Simulation summary

Formula	Case	Theory	Remark	Result
(101)-oriented alpha-cristobalite SiO2 with a silanol number of 4.9 OH/nm2 (all single silanols)	reaction O-SiH3* + H → O-SiH2* + H2 (hydrogen abstraction by a radical; following O-H* + SiH3(NiPr2) → O-SiH3* + HNiPr2; the grafted Si is bonded to one O of the surface), 1.63 nm² cell	HSE06-D3(BJ)//r2SCAN+rVV10	not checked against measurements; no other adsorption site was searched	adsorption energy before reaction (negative if bound) -0.04 eV
low-density amorphous InGaZnO4 (5.53 g/cm³)	O atom (bonded to 1 In, 2 Ga and 1 Zn at 1.87 to 2.40 Å), defect-free, quenched sample 8	r²SCAN	such values missed their lab check; a learned potential made the glass	quadrupole coupling C_Q of ¹⁷O 3.44 MHz; field-gradient asymmetry η 0.57
m-hafnium oxide	Sc at the Hf position complexed with an interstitial H atom, net spin 1 μB at charge -1 and 0 μB at charge -2	DD-r2SCAN	one charge is never the lowest (negative U); the pair isn't bound at some charges	transition level above valence band (-1/-2) 3.45 eV; transition level below conduction band (-1/-2) 3.13 eV
elementary step SiIOCH3* + * → SiOCH3* + I* on NbSi2(10-12) with Si termination	-	harmonic transition-state theory on optB88-vdW//rev-vdW-DF2	the same calculation in rev-vdW-DF2 missed its lab check on barriers; the surface itself rearranges	log10 of the forward rate constant in s⁻¹ (200 °C) 12.0; log10 of the forward rate constant in s⁻¹ (300 °C) 12.4; log10 of the forward rate constant in s⁻¹ (400 °C) 12.6
bare ruthenium(0001)	reaction Ru(C6H6)(chd) → Ru(chd)* + C6H6* (Ru(C6H6)(chd) = (benzene)(1,3-cyclohexadiene)ruthenium) at a full inhibitor layer of butanethiol (bound by BuSH → C4H9S* + ½ H2; 5.7 per nm²), 1.57 nm² cell, gas at 10 Pa	transition-state theory on r2SCAN+rVV10	not checked against measurements; a surface atom is drawn up, over an unknown barrier; from a constrained structure, not a true saddle; the top may be a constrained point on the way into the layer; with estimated vibrations	log10 of the prefactor of the reaction from the adsorbed state in s⁻¹ (250 °C) 12.9; log10 of the rate constant of the reaction from the adsorbed state in s⁻¹ (250 °C) -56.1